First-principles data

DFT (LDA) predicts that a 2D form of Al₃BN₄ (remark: doubtful: the cell and its end members may not have kept one structure) has a mixing energy relative to isostructural BN and AlN sheets of 195.2 meV per atom.